Task: estimate the optB88-vdW result for a (110)-oriented surface of Pd<sub>2</sub>Nb in I4/mmm (11.8 Å thick layer).
Answer: density of states N(E) averaged over approximately E<sub>F</sub> ± 0.2 eV 0.782 states/eV per atom

Task: estimate the WC result for a (001)-oriented surface of Zn<sub>2</sub>Ti<sub>3</sub>O in P4<sub>1</sub>32 (5.1 Å thick layer).
Answer: density of states N(E) averaged over approximately E<sub>F</sub> ± 0.2 eV 1.066 states/eV per atom

Task: estimate the HSE06 result for a (11-20)-oriented surface of NbHfCN in P3m1 (4.7 Å thick layer).
Answer: density of states N(E) averaged over approximately E<sub>F</sub> ± 0.2 eV 0.498 states/eV per atom

Q: What does mBEEF give for a (100)-oriented surface of CuLuAs<sub>2</sub> in P4/nmm (9.5 Å thick layer)?
A: The density of states N(E) averaged over approximately E<sub>F</sub> ± 0.2 eV is 0.316 states/eV per atom.

Task: estimate the PBEsol result for a (11-20)-oriented surface of AlGaAs<sub>2</sub> in P-3m1 (7.5 Å thick layer).
Answer: density of states N(E) averaged over approximately E<sub>F</sub> ± 0.2 eV 0.325 states/eV per atom

Q: What does PBEsol give for a (110)-oriented surface of Pt<sub>4</sub>Mo in I4/mmm (5.8 Å thick layer)?
A: The density of states N(E) averaged over approximately E<sub>F</sub> ± 0.2 eV is 1.325 states/eV per atom.

Q: What does HSE06 give for a (110)-oriented surface of CrMo<sub>4</sub>Nb in P4/mmm (8.8 Å thick layer)?
A: The density of states N(E) averaged over approximately E<sub>F</sub> ± 0.2 eV is 0.631 states/eV per atom.

Q: What does BEEF-vdW give for a (110)-oriented surface of half-Heusler SnPtSc (6.7 Å thick layer)?
A: The density of states N(E) averaged over approximately E<sub>F</sub> ± 0.2 eV is 1.008 states/eV per atom.

Task: estimate the HSE06 result for a (001)-oriented surface of CoZr<sub>3</sub>Ge<sub>2</sub> in Pnma (10.4 Å thick layer).
Answer: density of states N(E) averaged over approximately E<sub>F</sub> ± 0.2 eV 0.547 states/eV per atom

Q: What does optB88-vdW give for the (101) surface of Au2Zn2In in I4/mmm (10.7 Å film)?
A: The density of states N(E) averaged over approximately E<sub>F</sub> ± 0.2 eV is 0.294 states/eV per atom.

Task: estimate the HSEsol result for the (100) surface of ScPd2Cu in I4/mmm (4.0 Å film).
Answer: density of states N(E) averaged over approximately E<sub>F</sub> ± 0.2 eV 0.407 states/eV per atom

Q: What does HSE06 give for a (100)-oriented surface of PtFe<sub>3</sub> in I4/mmm (9.1 Å thick layer) (remark: doubtful: the run may have ended in a false, metastable or unconverged electronic or spin state)?
A: The density of states N(E) averaged over approximately E<sub>F</sub> ± 0.2 eV is 0.305 states/eV per atom, the spin polarization near the Fermi level is -29.47 % and the largest local spin magnetic moment μ<sub>spin</sub> is 3.427 μ_B.

Q: What does rev-vdW-DF2 give for a (110)-oriented film of MoWTa<sub>4</sub> (t ≈ 9 Å, outermost W atoms replaced with Fe)?
A: The density of states N(E) averaged over approximately E<sub>F</sub> ± 0.2 eV is 0.924 states/eV per atom.

Q: What does HISS give for a (001)-oriented surface of Ga<sub>4</sub>Ag<sub>2</sub>Sc<sub>3</sub> in C2/m (14.5 Å thick layer)?
A: The density of states N(E) averaged over approximately E<sub>F</sub> ± 0.2 eV is 0.311 states/eV per atom.

Task: estimate the r2SCAN+rVV10 result for heazlewoodite (Ni<sub>3</sub>S<sub>2</sub>).
Answer: density of states N(E) averaged over approximately E<sub>F</sub> ± 0.2 eV 0.399 states/eV per atom

Q: What does PBEsol give for a (110)-oriented surface of Bi<sub>2</sub>SnCd in I-42d (7.1 Å thick layer)?
A: The density of states N(E) averaged over approximately E<sub>F</sub> ± 0.2 eV is 0.175 states/eV per atom.